{"formula": "trigonal trimagnesium dibismuthide", "case": "terbium on the magnesium site, Wyckoff site 1a, (x, y, z) = (0, 0, 0), atomic chemical potentials minimizing the defect formation energy", "xc": "r²SCAN+rVV10 with HSE06 band edges", "remark": "further charges may be stable", "formation energy at the VBM for charge state +1 [eV]": -0.07}